Simulation summary

At the r²SCAN level, Pd10SeS (space group P-1) (remark: doubtful: the cell and its end members may not have kept one structure) shows a ΔE_mix vs. C2/m Pd5Se and C2/m Pd5S of 0.855 meV per atom.